Simulation summary

Calculations on CdHg11S12 (Pm) with WC (remark: doubtful: it includes the strain energy of another functional's geometry) yield an excess enthalpy over a mechanical mixture of R3m CdS and R3m HgS of 0.845 meV/atom.